PBEsol on HSE06 geometries predicts that Ti in an interstitial position in Si-I (charge +2, spin 1, about C3v symmetry, nucleus: Si with 4 Si at 2.34 to 2.36 Å, 4.82 Å from the atom with the most spin, mean of 3 alike) (remark: the isotropic part lacks core polarization) has an isotropic ²⁹Si hyperfine coupling a of -10.0 MHz and an axial ²⁹Si hyperfine coupling b (A∥ = a + 2b) of -0.69 MHz. PBEsol on HSE06 geometries predicts that a substitutional As impurity at the N site in beta-Si3N4 (charge -3, spin 1/2, on the N site with 3 Si at a mean 1.74 Å, about C1 symmetry, nucleus: Si with 4 N at 1.75 to 1.79 Å, 2.63 Å from the atom with the most spin) (remark: this charge is never the stable one; the isotropic part lacks core polarization) has an isotropic ²⁹Si hyperfine coupling a of -24.7 MHz and an axial ²⁹Si hyperfine coupling b (A∥ = a + 2b) of -3.04 MHz. DD-PBE0 on HSE06 geometries predicts that a substitutional P impurity at the Si site adjacent to N in an interstitial position in 4H-SiC (space group P6_3mc, hexagonal) (4H polytype, charge +1, spin 1/2, on the quasi-cubic site of Si, about C1 symmetry, nucleus: Si with 4 C at 1.82 to 1.89 Å, 1.82 Å from the atom with the most spin) (remark: the isotropic part lacks core polarization) has an isotropic ²⁹Si hyperfine coupling a of 29.1 MHz and an axial ²⁹Si hyperfine coupling b (A∥ = a + 2b) of 1.02 MHz. r2SCAN on HSE06 geometries predicts that a Si vacancy adjacent to H in an interstitial position in alpha-quartz SiO2 (space group P3_221, trigonal) (charge +1, spin 1, about C1 symmetry, nucleus: Si with 4 O at 1.57 to 1.80 Å, part of the defect, 3.48 Å from the atom with the most spin) (remark: the isotropic part lacks core polarization) has an isotropic ²⁹Si hyperfine coupling a of 0.04 MHz and an axial ²⁹Si hyperfine coupling b (A∥ = a + 2b) of -0.44 MHz. PBEsol on HSE06 geometries predicts that Fe in an interstitial position in zinc-blende Si0.5Ge0.5 (an ordered alloy, charge +1, spin 3/2, about C3v symmetry, nucleus: Si with 4 Ge at 2.40 Å, 4.65 Å from the atom with the most spin, mean of 3 alike) (remark: the isotropic part lacks core polarization) has an isotropic ²⁹Si hyperfine coupling a of -3.59 MHz and an axial ²⁹Si hyperfine coupling b (A∥ = a + 2b) of -0.60 MHz.